Simulation summary

At the r2SCAN meta-GGA level, a (02-21)-oriented surface of rhombohedral lithium niobate [R3c] shows a surface energy of 1.17 J m⁻².

According to r2SCAN+rVV10, a (71-2)-oriented surface of In2MgCu2S5 [Cm] has a surface energy of 0.70 J m⁻².

According to r2SCAN+rVV10, a (31-3)-oriented surface of InHg2CuSe4 [Cm] has a surface energy of 0.38 J m⁻².

According to r2SCAN+rVV10, a (100)-oriented surface of InSb15Br48 [Cm] has a surface energy of 0.15 J m⁻².

According to r2SCAN meta-GGA, the (01-11) surface of Rb3ScV2O8 [P-3m1] has a surface energy of 0.47 J m⁻².

According to r2SCAN meta-GGA, the (10-13) surface of LiTi2Ir3 [P-3m1] has a surface energy of 2.74 J m⁻².

According to r2SCAN meta-GGA, a (01-11)-oriented surface of Cu2Ni [P-3m1] has a surface energy of 1.79 J m⁻².

According to r2SCAN meta-GGA, a (22-1)-oriented surface of AlGa2InO6 [C2/c] has a surface energy of 1.20 J m⁻².

According to DFT (PBEsol), a (010)-oriented surface of TaY3N4 [Cmmm] has a surface energy of 1.31 J m⁻².

According to r2SCAN meta-GGA, a (111)-oriented surface of AgPdY [Pmma] has a surface energy of 0.90 J m⁻².

According to r2SCAN meta-GGA, the (102) surface of LiPd2Ag3 [P4/mmm] has a surface energy of 1.08 J m⁻².

At the r2SCAN meta-GGA level, a (001)-oriented surface of RhMg2Si2 [C2/m] shows a surface energy of 1.24 J m⁻².

According to r2SCAN meta-GGA, the (01-15) surface of Fe3Co2Ga3 [R3m] has a surface energy of 1.60 J m⁻².

According to r2SCAN meta-GGA, a (221)-oriented surface of CsCl-type AuMg has a surface energy of 1.03 J m⁻².

According to r2SCAN meta-GGA, a (100)-oriented surface of Ag5Pd6Sb [Pmmm] has a surface energy of 1.26 J m⁻².

According to r2SCAN meta-GGA, the (0001) surface of YIr3 [R-3m] has a surface energy of 2.18 J m⁻².

At the r2SCAN meta-GGA level, the (130) surface of Hf3SnN [Cmcm] shows a surface energy of 1.42 J m⁻².

At the r2SCAN meta-GGA level, a (100)-oriented surface of PtICl [P-1] shows a surface energy of 0.03 J m⁻².

According to r2SCAN+D4, the (102) surface of Y3ZnC3 [Pmma] has a surface energy of 1.63 J m⁻².

At the r2SCAN meta-GGA level, a (001)-oriented surface of Zn3Au2Sr3 [Cmcm] shows a surface energy of 0.63 J m⁻².

According to r2SCAN meta-GGA, a (100)-oriented surface of AlTa [Cmmm] has a surface energy of 2.32 J m⁻².

At the DFT (PBEsol) level, the (21-30) surface of Pd7B3 [P63mc] shows a surface energy of 1.88 J m⁻².

According to r2SCAN meta-GGA, a (110)-oriented surface of Sc4YO [Cmcm] has a surface energy of 1.17 J m⁻².

According to r2SCAN meta-GGA, a (-112)-oriented surface of In2TeS5 [P1] has a surface energy of 0.24 J m⁻².